DFT results

Formula; Symmetry; Functional; Remark; Energy of mixing ΔE_mix (reference states: HfGa3 and HfZn3, both in space group I4/mmm) [meV atom⁻¹]
orthorhombic Ga5ZnHf2; Cmmm, #65; PET-OMAD-S (machine-learned potential); doubtful: the cell and its end members may not have kept one structure; 9.983